Simulation summary

crystal & space group & case & functional & remark & result \\
\hline
LiCo$_3$O$_6$ (10$\bar{1}$) & C2/m, #12 & - & RPBE & relaxed again to a c axis 6% longer than its try's & RPBE-calculated adsorption energy E$_{ads}$ for OH 1.15 eV; RPBE-calculated adsorption energy E$_{ads}$ for OOH 3.99 eV; E$_{ads}$(OH) − E$_{ads}$(OOH) (RPBE) -2.844 eV \\
Rh$_7$Te$_{10}$ (10$\bar{1}$) & P$\bar{1}$, #2 & - & RPBE & - & RPBE-calculated adsorption energy E$_{ads}$ for OH 0.96 eV; RPBE-calculated adsorption energy E$_{ads}$ for OOH 4.09 eV; E$_{ads}$(OH) − E$_{ads}$(OOH) (RPBE) -3.133 eV \\
NiOsO4 & Cmmm & (010) surface & RPBE & - & RPBE-calculated adsorption energy E$_{ads}$ for OH 1.41 eV; RPBE-calculated adsorption energy E$_{ads}$ for OOH 4.20 eV; E$_{ads}$(OH) − E$_{ads}$(OOH) (RPBE) -2.796 eV \\
Tb$_3$Cu$_2$Ge$_4$ & C2/m, #12 & - & RPBE & −1.68 eV and −1.45 eV on other faces & RPBE-calculated adsorption energy E$_{ads}$ for OH -1.07 eV \\
CaFe$_2$B$_6$ (121) & Immm, #71 & - & RPBE & - & RPBE-calculated adsorption energy E$_{ads}$ for OH -0.90 eV; RPBE-calculated adsorption energy E$_{ads}$ for OOH 2.60 eV; E$_{ads}$(OH) − E$_{ads}$(OOH) (RPBE) -3.507 eV \\
IrPt (0001) & R$\bar{3}$m, #166 & - & RPBE & - & RPBE-calculated adsorption energy E$_{ads}$ for OH 1.05 eV; RPBE-calculated adsorption energy E$_{ads}$ for OOH 4.13 eV; E$_{ads}$(OH) − E$_{ads}$(OOH) (RPBE) -3.082 eV \\
Ni$_6$SnTe$_2$ (001) & I4mm, #107 & - & RPBE & - & RPBE-calculated adsorption energy E$_{ads}$ for OH 0.67 eV \\
CuNi3O6 & Cmmm & (100) surface & RPBE & - & RPBE-calculated adsorption energy E$_{ads}$ for OH 0.36 eV; RPBE-calculated adsorption energy E$_{ads}$ for OOH 3.45 eV; E$_{ads}$(OH) − E$_{ads}$(OOH) (RPBE) -3.083 eV \\
ordered Mg$_{1.5}$Cd$_{1.5}$Ag (11$\bar{2}$1) & P$\bar{6}$2m, #189 & slab: large & RPBE & - & RPBE-calculated adsorption energy E$_{ads}$ for OH -0.81 eV \\
Pd4S & P-421c & - & RPBE & +0.17 eV on another face & RPBE-calculated adsorption energy E$_{ads}$ for OH 0.56 eV \\
Sr$_3$Ni$_2$Ga$_3$ & C2/m, #12 & - & RPBE & −1.43 eV on another face & RPBE-calculated adsorption energy E$_{ads}$ for OH -1.98 eV \\
stannite Cu2CdSnSe4 & I-42m & (102) surface, slab: large & RPBE & relaxed again to a volume 9% larger than its try's & RPBE-calculated adsorption energy E$_{ads}$ for OH -0.16 eV; RPBE-calculated adsorption energy E$_{ads}$ for OOH 3.29 eV; E$_{ads}$(OH) − E$_{ads}$(OOH) (RPBE) -3.451 eV \\
Y$_5$Pd$_2$Te$_2$ (001) & Cmcm, #63 & slab: large & RPBE & - & RPBE-calculated adsorption energy E$_{ads}$ for OH -1.97 eV \\
AgCu$_2$AsTe$_4$ (112) & I$\bar{4}$2m, #121 & - & RPBE & relaxed again to a volume 9% larger than its try's & RPBE-calculated adsorption energy E$_{ads}$ for OH 0.49 eV; RPBE-calculated adsorption energy E$_{ads}$ for OOH 3.78 eV; E$_{ads}$(OH) − E$_{ads}$(OOH) (RPBE) -3.289 eV \\
Li3Rh2Bi2 & R-3m & (0001) surface & RPBE & - & RPBE-calculated adsorption energy E$_{ads}$ for OH -1.21 eV \\
Ti$_2$InN MAX phase (0001) & - & - & RPBE & - & RPBE-calculated adsorption energy E$_{ads}$ for OH -2.28 eV \\
α-CuInSe$_2$ (110) & - & - & RPBE & - & RPBE-calculated adsorption energy E$_{ads}$ for OH 0.60 eV; RPBE-calculated adsorption energy E$_{ads}$ for OOH 3.98 eV; E$_{ads}$(OH) − E$_{ads}$(OOH) (RPBE) -3.383 eV \\
LaAu4Zn6 & P-6m2 & (20-21) surface & RPBE & - & RPBE-calculated adsorption energy E$_{ads}$ for OH -1.05 eV; DFT (RPBE) adsorption energy for Cl* -1.68 eV; E$_{ads}$(Cl) − E$_{ads}$(OH) (RPBE) -0.629 eV \\
C54 TiSi$_2$ & - & slab: large & RPBE & −1.18 eV on another face & RPBE-calculated adsorption energy E$_{ads}$ for OH -0.53 eV \\
NbAl & Cmmm & (010) surface & RPBE & - & RPBE-calculated adsorption energy E$_{ads}$ for OH -0.73 eV; DFT (RPBE) adsorption energy for Cl* -1.35 eV; E$_{ads}$(Cl) − E$_{ads}$(OH) (RPBE) -0.622 eV \\
BaTa$_2$V$_2$O$_{11}$ (0001) & R$\bar{3}$m, #166 & - & RPBE & - & RPBE-calculated adsorption energy E$_{ads}$ for OH 2.22 eV \\
Pt3Te2 & R32 & (10-11) surface & RPBE & - & RPBE-calculated adsorption energy E$_{ads}$ for OH 0.91 eV; RPBE-calculated adsorption energy E$_{ads}$ for OOH 4.01 eV; E$_{ads}$(OH) − E$_{ads}$(OOH) (RPBE) -3.103 eV \\
Heusler LiNi$_2$Ge (110) & Fm$\bar{3}$m, #225 & - & RPBE & - & RPBE-calculated adsorption energy E$_{ads}$ for OH -0.64 eV; DFT (RPBE) adsorption energy for Cl* -1.52 eV; E$_{ads}$(Cl) − E$_{ads}$(OH) (RPBE) -0.879 eV \\
TmZnAlGe$_2$ (10$\bar{1}$1) & P3m1, #156 & slab: large & RPBE & - & RPBE-calculated adsorption energy E$_{ads}$ for OH -0.98 eV \\
Y$_4$Ge$_3$ & I$\bar{4}$3d, #220 & - & RPBE & −2.27 eV and −2.43 eV on other faces & RPBE-calculated adsorption energy E$_{ads}$ for OH -2.12 eV \\
FeNiSi (210) & Pnma, #62 & - & RPBE & - & RPBE-calculated adsorption energy E$_{ads}$ for OH -0.54 eV; DFT (RPBE) adsorption energy for Cl* -0.83 eV; E$_{ads}$(Cl) − E$_{ads}$(OH) (RPBE) -0.29 eV \\
Nb$_6$RuPd & Pm$\bar{3}$, #200 & - & RPBE & −1.72 eV and −1.74 eV on other faces & RPBE-calculated adsorption energy E$_{ads}$ for OH -1.49 eV \\
Pt$_2$Te$_3$ (0001) & R$\bar{3}$m, #166 & - & RPBE & - & RPBE-calculated adsorption energy E$_{ads}$ for OH 1.35 eV; RPBE-calculated adsorption energy E$_{ads}$ for OOH 4.63 eV; E$_{ads}$(OH) − E$_{ads}$(OOH) (RPBE) -3.274 eV \\
stannite Cu$_2$HgGeS$_4$ (001) & - & - & RPBE & relaxed again to a volume 9% larger than its try's & RPBE-calculated adsorption energy E$_{ads}$ for OH 1.41 eV; RPBE-calculated adsorption energy E$_{ads}$ for OOH 4.43 eV; E$_{ads}$(OH) − E$_{ads}$(OOH) (RPBE) -3.022 eV \\
Pt3O4 & Pm-3n & (100) surface & RPBE & - & RPBE-calculated adsorption energy E$_{ads}$ for OH 0.90 eV; RPBE-calculated adsorption energy E$_{ads}$ for OOH 4.24 eV; E$_{ads}$(OH) − E$_{ads}$(OOH) (RPBE) -3.339 eV \\
Ir$_3$Se$_8$ & R$\bar{3}$, #148 & - & RPBE & - & RPBE-calculated adsorption energy E$_{ads}$ for OH 0.34 eV; RPBE-calculated adsorption energy E$_{ads}$ for OOH 3.57 eV \\
LaZn$_5$ & P6/mmm, #191 & - & RPBE & −0.97 eV and −1.34 eV on other faces & RPBE-calculated adsorption energy E$_{ads}$ for OH -1.84 eV \\